According to PBEsol, trigonal Sr₂NaN [P3̄m1] has a phonon-limited electrical resistivity at 300 K in the lowest-resistivity direction of 8.72 uOhm cm, a ratio of the largest to the smallest principal resistivity of 18.20, a ρph(77 K) from Ziman's resistivity formula of 2.25 uOhm cm, a phonon-limited TCR at 300 K of 0.36 % per K, a Drude scattering time τ at 300 K of 34.2 fs and an unscreened plasma energy ħω_p calculated with the PBEsol functional of 3.35 eV. At the PBEsol level, ThSbTe [P4/nmm] shows a phonon-limited electrical resistivity at 300 K in the lowest-resistivity direction of 14.69 uOhm cm, a ratio of the largest to the smallest principal resistivity of 13.57, a ρph(77 K) from Ziman's resistivity formula of 4.22 uOhm cm, a phonon-limited TCR at 300 K of 0.35 % per K, a Drude scattering time τ at 300 K of 12.8 fs and an unscreened plasma energy ħω_p calculated with the PBEsol functional of 4.24 eV. According to PBEsol, Sr2Pt2Be [Immm] has a phonon-limited electrical resistivity at 300 K in the lowest-resistivity direction of 11.17 uOhm cm, a ratio of the largest to the smallest principal resistivity of 2.31, a ρph(77 K) from Ziman's resistivity formula of 2.70 uOhm cm, a phonon-limited TCR at 300 K of 0.37 % per K, a Drude scattering time τ at 300 K of 14.4 fs and an unscreened plasma energy ħω_p calculated with the PBEsol functional of 4.70 eV. According to PBEsol, tetragonal ZrSiAs [P4/nmm] has a phonon-limited electrical resistivity at 300 K in the lowest-resistivity direction of 13.00 uOhm cm, a ratio of the largest to the smallest principal resistivity of 5.40, a ρph(77 K) from Ziman's resistivity formula of 2.19 uOhm cm, a phonon-limited TCR at 300 K of 0.38 % per K, a Drude scattering time τ at 300 K of 11.4 fs and an unscreened plasma energy ħω_p calculated with the PBEsol functional of 4.90 eV. At the PBEsol level, CaCo2Si2 [I4/mmm] shows a phonon-limited electrical resistivity at 300 K in the lowest-resistivity direction of 8.68 uOhm cm, a ratio of the largest to the smallest principal resistivity of 1.63, a ρph(77 K) from Ziman's resistivity formula of 1.11 uOhm cm, a phonon-limited TCR at 300 K of 0.40 % per K, a Drude scattering time τ at 300 K of 25.0 fs and an unscreened plasma energy ħω_p calculated with the PBEsol functional of 4.09 eV. According to PBEsol, D022 zirconium trialuminide has a phonon-limited electrical resistivity at 300 K in the lowest-resistivity direction of 11.29 uOhm cm, a ratio of the largest to the smallest principal resistivity of 1.06, a 300 K nanowire resistivity for a square cross section 8 nm on a side of 28.6 uOhm cm and a weight resistivity due to phonon scattering (T = 300 K) of 47.1 μΩ cm g/cm³. According to PBEsol, Li2ZnGe [P63/mmc] has a phonon-limited electrical resistivity at 300 K in the lowest-resistivity direction of 15.95 uOhm cm, a ratio of the largest to the smallest principal resistivity of 5.24, a ρph(77 K) from Ziman's resistivity formula of 3.29 uOhm cm, a phonon-limited TCR at 300 K of 0.38 % per K, a Drude scattering time τ at 300 K of 23.2 fs and an unscreened plasma energy ħω_p calculated with the PBEsol functional of 3.11 eV. At the PBEsol level, CeCoSi2 [Cmcm] shows a phonon-limited electrical resistivity at 300 K in the lowest-resistivity direction of 22.84 uOhm cm, a ratio of the largest to the smallest principal resistivity of 3.52, a ρph(77 K) from Ziman's resistivity formula of 4.49 uOhm cm, a phonon-limited TCR at 300 K of 0.38 % per K, a Drude scattering time τ at 300 K of 17.9 fs and an unscreened plasma energy ħω_p calculated with the PBEsol functional of 2.87 eV. At the r2SCAN level, Na2Ti5C3O4 [R-3m] shows a phonon-limited electrical resistivity at 300 K in the lowest-resistivity direction of 15.23 uOhm cm, a ratio of the largest to the smallest principal resistivity of 287.18, a ρph(77 K) from Ziman's formula with r2SCAN of 1.08 uOhm cm, a r2SCAN phonon-limited TCR at 300 K of 0.486 % per K, a Drude momentum relaxation time at T = 300 K calculated with r²SCAN of 14.5 fs and a Drude plasma frequency calculated with r2SCAN of 3.85 eV. According to r2SCAN, tetragonal Tl₃Pd₅Se₂ [I4/mmm] has a phonon-limited electrical resistivity at 300 K in the lowest-resistivity direction of 37.53 uOhm cm, a ratio of the largest to the smallest principal resistivity of 19.44, a ρph(77 K) from Ziman's formula with r2SCAN of 11.11 uOhm cm, a r2SCAN phonon-limited TCR at 300 K of 0.346 % per K, a Drude momentum relaxation time at T = 300 K calculated with r²SCAN of 11.9 fs and a Drude plasma frequency calculated with r2SCAN of 2.74 eV. At the PBEsol level, tetragonal SnAl₃Li₂ [P4/mmm] shows a phonon-limited electrical resistivity at 300 K in the lowest-resistivity direction of 6.76 uOhm cm, a ratio of the largest to the smallest principal resistivity of 4.27, a ρph(77 K) from Ziman's resistivity formula of 1.31 uOhm cm, a phonon-limited TCR at 300 K of 0.371 % per K, a Drude scattering time τ at 300 K of 8.3 fs and an unscreened plasma energy ħω_p calculated with the PBEsol functional of 8.07 eV. At the r2SCAN level, orthorhombic RhScH₃ [Cmcm] shows a phonon-limited electrical resistivity at 300 K in the lowest-resistivity direction of 2.87 uOhm cm, a ratio of the largest to the smallest principal resistivity of 79.10, a ρph(77 K) from Ziman's formula with r2SCAN of 0.92 uOhm cm, a r2SCAN phonon-limited TCR at 300 K of 0.491 % per K, a Drude momentum relaxation time at T = 300 K calculated with r²SCAN of 39.5 fs and a Drude plasma frequency calculated with r2SCAN of 3.84 eV. At the r2SCAN level, LiLaI2 [P-3m1] shows a phonon-limited electrical resistivity at 300 K in the lowest-resistivity direction of 42.15 uOhm cm, a ratio of the largest to the smallest principal resistivity of 17.40, a ρph(77 K) from Ziman's formula with r2SCAN of 13.95 uOhm cm, a r2SCAN phonon-limited TCR at 300 K of 0.34 % per K, a Drude momentum relaxation time at T = 300 K calculated with r²SCAN of 13.5 fs and a Drude plasma frequency calculated with r2SCAN of 2.43 eV. According to PBEsol, TcRh2 [P-3m1] has a phonon-limited electrical resistivity at 300 K in the lowest-resistivity direction of 7.15 uOhm cm, a ratio of the largest to the smallest principal resistivity of 2.63, a ρph(77 K) from Ziman's resistivity formula of 1.11 uOhm cm, a phonon-limited TCR at 300 K of 0.373 % per K, a Drude scattering time τ at 300 K of 8.1 fs and an unscreened plasma energy ħω_p calculated with the PBEsol functional of 8.17 eV. At the PBEsol level, tetragonal NiMgGe [P4/nmm] shows a phonon-limited electrical resistivity at 300 K in the lowest-resistivity direction of 14.72 uOhm cm, a ratio of the largest to the smallest principal resistivity of 1.15, a ρph(77 K) from Ziman's resistivity formula of 2.70 uOhm cm, a phonon-limited TCR at 300 K of 0.36 % per K, a Drude scattering time τ at 300 K of 9.4 fs and an unscreened plasma energy ħω_p calculated with the PBEsol functional of 5.81 eV. According to r2SCAN, orthorhombic Ir₃Li [Imm2] has a phonon-limited electrical resistivity at 300 K in the lowest-resistivity direction of 9.07 uOhm cm, a ratio of the largest to the smallest principal resistivity of 2.53, a ρph(77 K) from Ziman's formula with r2SCAN of 2.28 uOhm cm, a r2SCAN phonon-limited TCR at 300 K of 0.358 % per K, a Drude momentum relaxation time at T = 300 K calculated with r²SCAN of 8.8 fs and a Drude plasma frequency calculated with r2SCAN of 6.27 eV. At the PBEsol level, tetragonal Ir₂NaSi₂ [I4/mmm] shows a phonon-limited electrical resistivity at 300 K in the lowest-resistivity direction of 26.61 uOhm cm, a ratio of the largest to the smallest principal resistivity of 1.04, a ρph(77 K) from Ziman's resistivity formula of 4.31 uOhm cm, a phonon-limited TCR at 300 K of 0.38 % per K, a Drude scattering time τ at 300 K of 10.3 fs and an unscreened plasma energy ħω_p calculated with the PBEsol functional of 4.17 eV. According to PBEsol, B2 MgLi has a phonon-limited electrical resistivity at 300 K in the lowest-resistivity direction of 6.84 uOhm cm, a ratio of the largest to the smallest principal resistivity of 1.00, a ρph(77 K) from Ziman's resistivity formula of 0.87 uOhm cm, a phonon-limited TCR at 300 K of 0.38 % per K, a Drude scattering time τ at 300 K of 14.5 fs and an unscreened plasma energy ħω_p calculated with the PBEsol functional of 7.02 eV. According to PBEsol, Li2CuGe2 [I41/amd] has a phonon-limited electrical resistivity at 300 K in the lowest-resistivity direction of 12.01 uOhm cm, a ratio of the largest to the smallest principal resistivity of 1.41, a ρph(77 K) from Ziman's resistivity formula of 1.79 uOhm cm, a phonon-limited TCR at 300 K of 0.38 % per K, a Drude scattering time τ at 300 K of 14.3 fs and an unscreened plasma energy ħω_p calculated with the PBEsol functional of 5.07 eV. According to PBEsol, antiperovskite InSc₃N [Pm3̄m] has a phonon-limited electrical resistivity at 300 K in the lowest-resistivity direction of 19.55 uOhm cm, a ratio of the largest to the smallest principal resistivity of 1.00, a ρph(77 K) from Ziman's resistivity formula of 1.46 uOhm cm, a phonon-limited TCR at 300 K of 0.43 % per K, a Drude scattering time τ at 300 K of 28.4 fs and an unscreened plasma energy ħω_p calculated with the PBEsol functional of 2.97 eV. According to PBEsol, TlCu2Se2 [I4/mmm] has a phonon-limited electrical resistivity at 300 K in the lowest-resistivity direction of 28.34 uOhm cm, a ratio of the largest to the smallest principal resistivity of 2.23, a ρph(77 K) from Ziman's resistivity formula of 6.80 uOhm cm, a phonon-limited TCR at 300 K of 0.35 % per K, a Drude scattering time τ at 300 K of 12.8 fs and an unscreened plasma energy ħω_p calculated with the PBEsol functional of 3.32 eV. At the PBEsol level, tetragonal Ga₃Ta [I4/mmm] shows a phonon-limited electrical resistivity at 300 K in the lowest-resistivity direction of 26.34 uOhm cm, a ratio of the largest to the smallest principal resistivity of 1.10, a ρph(77 K) from Ziman's resistivity formula of 4.45 uOhm cm, a phonon-limited TCR at 300 K of 0.36 % per K, a Drude scattering time τ at 300 K of 25.3 fs and an unscreened plasma energy ħω_p calculated with the PBEsol functional of 2.67 eV. At the r2SCAN level, rhombohedral Cu₄KRbSi₂ [R3̄m] shows a phonon-limited electrical resistivity at 300 K in the lowest-resistivity direction of 13.29 uOhm cm, a ratio of the largest to the smallest principal resistivity of 86.46, a ρph(77 K) from Ziman's formula with r2SCAN of 3.82 uOhm cm, a r2SCAN phonon-limited TCR at 300 K of 0.35 % per K, a Drude momentum relaxation time at T = 300 K calculated with r²SCAN of 9.3 fs and a Drude plasma frequency calculated with r2SCAN of 5.15 eV. According to r2SCAN, tetragonal SnSrAs [P4/nmm] has a phonon-limited electrical resistivity at 300 K in the lowest-resistivity direction of 43.39 uOhm cm, a ratio of the largest to the smallest principal resistivity of 4.25, a ρph(77 K) from Ziman's formula with r2SCAN of 13.13 uOhm cm, a r2SCAN phonon-limited TCR at 300 K of 0.34 % per K, a Drude momentum relaxation time at T = 300 K calculated with r²SCAN of 5.2 fs and a Drude plasma frequency calculated with r2SCAN of 4.00 eV. At the r2SCAN level, tetragonal HgRuCsAs [P4/nmm] shows a phonon-limited electrical resistivity at 300 K in the lowest-resistivity direction of 30.58 uOhm cm, a ratio of the largest to the smallest principal resistivity of 93.62, a ρph(77 K) from Ziman's formula with r2SCAN of 10.61 uOhm cm, a r2SCAN phonon-limited TCR at 300 K of 0.34 % per K, a Drude momentum relaxation time at T = 300 K calculated with r²SCAN of 10.6 fs and a Drude plasma frequency calculated with r2SCAN of 3.18 eV. According to PBEsol, KPt2 [Fd-3m] has a phonon-limited electrical resistivity at 300 K in the lowest-resistivity direction of 12.87 uOhm cm, a ratio of the largest to the smallest principal resistivity of 1.00, a ρph(77 K) from Ziman's resistivity formula of 2.57 uOhm cm, a phonon-limited TCR at 300 K of 0.35 % per K, a Drude scattering time τ at 300 K of 15.5 fs and an unscreened plasma energy ħω_p calculated with the PBEsol functional of 4.95 eV. At the PBEsol level, In₂Rh₃S₂ shandite shows a phonon-limited electrical resistivity at 300 K in the lowest-resistivity direction of 54.25 uOhm cm, a ratio of the largest to the smallest principal resistivity of 1.18, a ρph(77 K) from Ziman's resistivity formula of 10.24 uOhm cm, a phonon-limited TCR at 300 K of 0.36 % per K, a Drude scattering time τ at 300 K of 8.9 fs and an unscreened plasma energy ħω_p calculated with the PBEsol functional of 3.03 eV. At the PBEsol level, CoCu [P4/mmm] shows a phonon-limited electrical resistivity at 300 K in the lowest-resistivity direction of 2.73 uOhm cm, an average transport spin polarization P (phonon scattering only) of 89 %, an abs(mean current spin polarization), e–ph scattering only of 89 % and a max. current spin polarization P_max over all directions (e–ph scattering only) of 93 %. According to PBEsol, hexagonal ThB₂ (thorium diboride) [P6/mmm] has a phonon-limited electrical resistivity at 300 K in the lowest-resistivity direction of 10.42 uOhm cm, a ratio of the largest to the smallest principal resistivity of 1.22, a ρph(77 K) from Ziman's resistivity formula of 1.23 uOhm cm, a phonon-limited TCR at 300 K of 0.46 % per K, a Drude scattering time τ at 300 K of 17.5 fs and an unscreened plasma energy ħω_p calculated with the PBEsol functional of 4.87 eV. According to PBEsol, orthorhombic CuPt₂Li [Pmm2] has a phonon-limited electrical resistivity at 300 K in the lowest-resistivity direction of 4.05 uOhm cm, a ratio of the largest to the smallest principal resistivity of 3.07, a ρph(77 K) from Ziman's resistivity formula of 0.93 uOhm cm, a phonon-limited TCR at 300 K of 0.36 % per K, a Drude scattering time τ at 300 K of 21.4 fs and an unscreened plasma energy ħω_p calculated with the PBEsol functional of 6.39 eV. At the PBEsol level, hexagonal Au₅Li [P6̄2m] shows a phonon-limited electrical resistivity at 300 K in the lowest-resistivity direction of 5.37 uOhm cm, a ratio of the largest to the smallest principal resistivity of 1.02, a ρph(77 K) from Ziman's resistivity formula of 1.12 uOhm cm, a phonon-limited TCR at 300 K of 0.35 % per K, a Drude scattering time τ at 300 K of 18.6 fs and an unscreened plasma energy ħω_p calculated with the PBEsol functional of 6.97 eV. At the PBEsol level, orthorhombic Y₃P₂Se [Immm] shows a phonon-limited electrical resistivity at 300 K in the lowest-resistivity direction of 14.62 uOhm cm, a ratio of the largest to the smallest principal resistivity of 1.07, a ρph(77 K) from Ziman's resistivity formula of 1.83 uOhm cm, a phonon-limited TCR at 300 K of 0.381 % per K, a Drude scattering time τ at 300 K of 16.8 fs and an unscreened plasma energy ħω_p calculated with the PBEsol functional of 4.39 eV.